Computed values

YNi<sub>5</sub> (P6/mmm, no. 191) by DFT (r2SCAN) => net magnetic moment μ 0.32 μ_B/atom
NaMnF<sub>4</sub> (I-42m, no. 121) by r²SCAN+U+rVV10 => net magnetic moment μ 0.00 μ_B/atom
BiMnSe<sub>2</sub>Cl (C2/m, no. 12) by r²SCAN+rVV10 => net magnetic moment μ 0.00 μ_B/atom
RbMn<sub>4</sub>SbTe<sub>3</sub> (Cmcm, no. 63) by r²SCAN+rVV10 => net magnetic moment μ 0.00 μ_B/atom
As<sub>2</sub>O<sub>2</sub>Cl<sub>6</sub> (P2<sub>1</sub>/c, no. 14) by r²SCAN+D4 => net magnetic moment μ 0.00 μ_B/atom
TlCl (Pm-3m, no. 221) by HSEsol => net magnetic moment μ 0.00 μ_B/atom
YP3O9 (C2221) by r²SCAN0 => net magnetic moment μ 0.00 μ_B/atom
InCl<sub>3</sub> (C2/m, no. 12) by DFT (PBE) => net magnetic moment μ 0.00 μ_B/atom
MnGa<sub>2</sub>Cl<sub>8</sub> (C2/m, no. 12) by r²SCAN+U+rVV10 => net magnetic moment μ 0.00 μ_B/atom
WNiIr<sub>2</sub> (Cmcm, no. 63) by DFT (r2SCAN) => net magnetic moment μ 0.19 μ_B/atom
Y<sub>2</sub>Co<sub>15</sub>Cu<sub>2</sub> (R-3m, no. 166) by DFT (r2SCAN) => net magnetic moment μ 1.33 μ_B/atom
La<sub>2</sub>SiO<sub>4</sub>Se (P2/c, no. 13) by DFT (PBE) => net magnetic moment μ 0.00 μ_B/atom